Calculated properties

## CdZnIn4O8 (space group F-43m, no. 216)
DFT (r2SCAN) results
lattice constant a: 9.091 Å

## Nb2W2Mo (space group I4/mmm, no. 139)
DFT (LDA) results
lattice constant a: 3.169 Å
c: 15.93 Å

## HfNbSe4, sheet
DFT-PBE results
lattice constant a: 3.618 Å
unit-cell parameter b: 6.298 Å
average nearest-neighbor distance ⟨dNN⟩: 2.637 Å
separation of the outermost nuclei along the surface normal: 3.265 Å
mean nearest-neighbour (NN) distance of niobium for a coordination number of 6: 2.632 Å

## Ge3SSeTe (space group Cm, no. 8), Sb dopant on a Se site, 1 in every 4 substituted
DFT-PBE results
lattice constant a: 7.455 Å
unit-cell parameter b: 3.985 Å
c: 9.832 Å
avg. dopant–NN distance (3 neighbors): 2.769 Å
change in cell volume per atom: 0.289 %